Computed values

| formula | space group | case | theory | result |
|---|---|---|---|---|
| tetragonal Zr4N3 | I4/mmm, No. 139 | (100) surface plane, 11.4 Å film | DFT (LDA) | density of states within about 0.2 eV of the Fermi energy 0.529 states/eV per atom |
| tetragonal PdGaAl | I4mm, No. 107 | - | DFT-PBEsol | density of states within about 0.2 eV of the Fermi energy 0.233 states/eV per atom; mean magnitude of the group velocity on the Fermi surface 10.22 10⁵ m/s; arithmetic mean of the Voigt and Reuss shear moduli 37.56 GPa; Hill Young's modulus EH 102.9 GPa; second-order elastic constant C11 146.8 GPa; second-order elastic constant C12 139.6 GPa |
| trigonal Y3As2Bi | P-3m1, No. 164 | (10-10) surface plane, 10.7 Å film | WC | density of states within about 0.2 eV of the Fermi energy 0.290 states/eV per atom |
| Y3Ir | Pnma | (100) surface, 7.2 Å film | DFT (LDA) | density of states within about 0.2 eV of the Fermi energy 1.303 states/eV per atom |
| ZrMnPt2 | - | (100)-oriented film, about 8 Å thick, with Ti for the outermost Mn | DFT (r2SCAN) | density of states within about 0.2 eV of the Fermi energy 0.731 states/eV per atom; spin polarization near the Fermi level -17.13 %; max. atomic spin moment ms 3.901 Bohr magnetons |
| hexagonal Hf4AuSnN2 | P-6m2, No. 187 | (11-20) surface plane, 8.1 Å film | r²SCAN+SOC | density of states within about 0.2 eV of the Fermi energy 0.453 states/eV per atom |
| tetragonal Ta5Nb4Ru | P4/mmm, No. 123 | (110) surface plane, 9.1 Å film | hybrid DFT (HSE06) | density of states within about 0.2 eV of the Fermi energy 0.705 states/eV per atom |
| Ti5WRu4 | P4/mmm | (110) surface, 8.6 Å film | DFT-PBEsol | density of states within about 0.2 eV of the Fermi energy 0.922 states/eV per atom |
| tetragonal Sc3Ir2Sn | P4/mmm, No. 123 | (101) surface plane, 9.0 Å film | hybrid DFT (HSE06) | density of states within about 0.2 eV of the Fermi energy 0.328 states/eV per atom |
| tetragonal NbNi | P4/mmm, No. 123 | (110) surface plane, 7.6 Å film | optB88-vdW | density of states within about 0.2 eV of the Fermi energy 1.367 states/eV per atom |
| cubic ZrPtZnIn | F-43m, No. 216 | (110) surface plane, 6.9 Å film | DFT-PBEsol | density of states within about 0.2 eV of the Fermi energy 0.643 states/eV per atom |
| orthorhombic Zr2TiN | Immm, No. 71 | - | DFT (LDA) | density of states within about 0.2 eV of the Fermi energy 0.811 states/eV per atom; mean magnitude of the group velocity on the Fermi surface 2.798 10⁵ m/s |
| LaAuInGa2 | - | (100)-oriented film, about 9 Å thick ({100} on the underlying tetragonal axes), with Al for the outermost Ga | DFT (r2SCAN) | density of states within about 0.2 eV of the Fermi energy 0.614 states/eV per atom |
| rhombohedral Ti4C3Bi | R-3m, No. 166 | (11-20) surface plane, 7.9 Å film | mBEEF | density of states within about 0.2 eV of the Fermi energy 0.612 states/eV per atom |
| hexagonal LaIrSn | P-62m, No. 189 | - | SG4 | density of states within about 0.2 eV of the Fermi energy 0.652 states/eV per atom |
| rhombohedral Sc2TeS | R3m, No. 160 | (11-20) surface plane, 7.5 Å film | v2-sregTM | density of states within about 0.2 eV of the Fermi energy 0.803 states/eV per atom |
| tetragonal MnCo5Ga4 | P4/mmm, No. 123 | (110) surface plane, 8.0 Å film | DFT-PBEsol | density of states within about 0.2 eV of the Fermi energy 0.934 states/eV per atom; spin polarization near the Fermi level 23.17 %; max. atomic spin moment ms 3.217 Bohr magnetons |
| hexagonal BaIrGa2 | P63/mmc, No. 194 | - | DFT (r2SCAN) | density of states within about 0.2 eV of the Fermi energy 0.713 states/eV per atom |
| cubic SrPtIn | P213, No. 198 | (001) surface plane, 7.0 Å film | DFT-PBEsol | density of states within about 0.2 eV of the Fermi energy 0.440 states/eV per atom |
| Sr5Mg4Zn | P4/mmm | (101) surface, 15.9 Å film | DFT (r2SCAN) | density of states within about 0.2 eV of the Fermi energy 0.946 states/eV per atom |
| rock-salt tantalum carbide | - | - | DFT (LDA) | density of states within about 0.2 eV of the Fermi energy 0.314 states/eV per atom; mean magnitude of the group velocity on the Fermi surface 9.545 10⁵ m/s |
| orthorhombic Sr2Zn3 | Cmce, No. 64 | (110) surface plane, 9.9 Å film | hybrid DFT (HSE06) | density of states within about 0.2 eV of the Fermi energy 0.452 states/eV per atom |
| MgLaCu2 | - | (10-10) film, about 8 Å thick, with Co for the outermost Cu | hybrid DFT (HSE06) | density of states within about 0.2 eV of the Fermi energy 0.462 states/eV per atom; spin polarization near the Fermi level -2.74 %; max. atomic spin moment ms 1.745 Bohr magnetons |
| PtAu3 | I4/mmm | (100) surface, 6.2 Å film | DFT-PBEsol | density of states within about 0.2 eV of the Fermi energy 0.469 states/eV per atom |